DFT results

the transition state for diffusion of F into the Si/Ti-terminated C54-TiSi2(131) surface (axes a < b < c, the most weakly bound atom of an adsorbed layer of 5.4 F atoms/nm² (4 per cell), with the others left on the surface, between its most stable site up to 2.15 Å deep and that 2.15 to 4.3 Å deep) was studied in rev-vdW-DF2 (remark: the saddle leads to a state with a displaced host atom), where its vibrational frequency of F in the fixed host (lower of two modes across the path) equals 338 cm⁻¹ and its vibrational frequency of F in the fixed host (higher of two modes across the path) equals 399 cm⁻¹.